gas-phase oxidative addition of Cl2 to Rh(Me-amd)(CO)2, giving Rh(Me-amd)Cl2(CO)2, Me-amd: N,N'-dimethylacetamidinate by ωB97X-D3(BJ) (remark: a species has a lower, rearranged form; the path may end in a higher isomer of the product) => internuclear distance R(Cl–Cl) of the broken bond in the product structure 4.67 Å, bond order (Mayer) of the cleaved chlorine–chlorine bond in the reaction product 0.08, shorter new Rh-Cl bond length in the product 2.32 Å, Mayer bond order of the shorter newly formed Rh-Cl bond in the product 1.06, r(Rh–Cl) of the longer newly formed bond in the product 2.34 Å, longer new Rh-Cl bond in the product, Mayer bond order 0.96
reaction Co(acac)3* → Co(CH3C(O)CHC(CH2)O)(acac)2* + H* on Si-terminated CoSi2(111) precovered with 4.0 I per nm², 1.49 nm² cell, acac: acetylacetonate by RPBE//rev-vdW-DF2 (remark: the reactant is unbound in this method, so this means little) => intrinsic activation energy of the surface step, from the adsorbed reactant 1.99 eV
(2×1)-reconstructed Si(100) surface with each dimer atom capped by a single H, etch step (*Si)2(*SiH)Si• + IF5(g) → (*Si)2(*SiH)SiF + IF4(g) (the dangling bond taking F from IF5), lateral cell size: 1.18 nm² by RPBE//r2SCAN+rVV10 (remark: r2SCAN+rVV10 missed its lab check on barriers; semilocal DFT tends to lower or remove radicals' barriers) => activation energy from the adsorbed state -0.18 eV, barrier height relative to the separated reactants 0.03 eV
Zn2SnO4 (P4122) with Sb on 6.25% of the Sn sites (7.7×10²⁰ cm⁻³), periodic array of neutral dopants, at the undoped r2SCAN lattice, no spin-orbit coupling by LAK on r2SCAN geometries (remark: not checked against measurements) => Fermi level relative to the conduction band minimum of the undoped host at the same electron concentration with a jellium background 0.947 eV
gas-phase dissociative electron attachment e⁻ + AsH(OiPr)2 → As(OiPr)2⁻ + H by B2GP-PLYP-D3(BJ)//ωB97X-D3(BJ) (remark: not checked against measurements) => reaction threshold energy from thermochemistry at 0 K 1.87 eV
a shorted capacitor of polar (Pca21) Hf0.5Zr0.5O2 (001) between Ta-ended TaN(111) electrodes, 8 cation planes thick, ordered alloy, rock-salt TaN strained to fit the film, abrupt single-domain model, polarization counted from cubic fluorite, with 1 O removed for each outermost cation at its top interface, at the top electrode by PBEsol on r2SCAN+rVV10 geometries (remark: the same calculation in r2SCAN+rVV10 missed its lab check; an electrode reconstructed; includes any change in the interface's bonding) => Φ_n(P away from electrode) − Φ_n(P toward electrode) 0.84 eV
ordered In0.5Al0.5P in P-4m2, tetragonal, tungsten on the indium site by r²SCAN => nearest-neighbour W–P distance, charge state +2 2.36 Å, Δr(W) from the lattice site, q = +2 0.02 Å, nearest-neighbour W–P distance, charge state +1 2.39 Å, Δr(W) from the lattice site, q = +1 0.01 Å
Sn in place of one Si atom 5.6 Å below the Si-terminated ZrSi2(021) surface, axes c < a < b by rev-vdW-DF2 (remark: this method missed its lab check on pure metals) => substitutional energy of Sn at the Si site (reference states: crystalline α-Sn and Si) 1.27 eV